{"formula": "the reaction NO* → N* + O* on Mo(110) precovered with 10.7 O per nm²", "case": "1.12 nm² cell", "xc": "r2SCAN+rVV10//rev-vdW-DF2", "remark": "the same calculation in rev-vdW-DF2 missed its lab check on clean surfaces' barriers; the layer rearranges into a higher form than its reference, and a lower one may exist; the layer has a lower arrangement that the search missed; the barrier may be too high, as the path starts above the reactants' lowest state; no saddle was found on the path", "forward barrier on the proposed reaction coordinate, measured from the adsorbed reactant [eV]": 0.42, "maximum energy along the proposed path relative to the separately adsorbed products [eV]": 3.80}